DFT results

Formula & System & Functional & Remark & Point-defect segregation energy from bulk CuAl$_{2}$ (negative if exothermic) [eV] \\
\hline
diffusion of the Cu vacancy along the coincidence interface of Al-terminated θ-CuAl2(001) with two sheets of graphene & graphene strained by 3.5% and -0.4% to fit a 3:20 surface-cell match at 15° rotation & r²SCAN+rVV10 & the same calculation in r2SCAN missed its lab check; an idealized interface & 0.15 \\